Computed values

## RbBaHgBr5 (space group C2/c, No. 15)
r2SCAN+rVV10 results
electric field gradient V_zz at Hg: -8.22 ×10²¹ V/m²
mercury electric field gradient (EFG) asymmetry parameter: 0.62
magnitude of the Hg quadrupole coupling constant: 76.9 MHz
highest Hg NQR frequency: 40.8 MHz

## V3Al (space group P21/m, No. 11)
r2SCAN + SOC results
anisotropy constant K: 0.017 MJ/m³
E_MCA: 0.0030 meV per magnetic atom

## NiPt2Au (space group R-3m, No. 166)
r2SCAN meta-GGA results
electric field gradient V_zz at Au: 5.02 ×10²¹ V/m²
gold electric field gradient (EFG) asymmetry parameter: 0.00
magnitude of the Au quadrupole coupling constant: 66.3 MHz
highest Au NQR frequency: 33.2 MHz

## Na4HgI4 (space group I4/m, No. 87)
r2SCAN+rVV10 results
electric field gradient V_zz at Hg: -3.92 ×10²¹ V/m²
mercury electric field gradient (EFG) asymmetry parameter: 0.00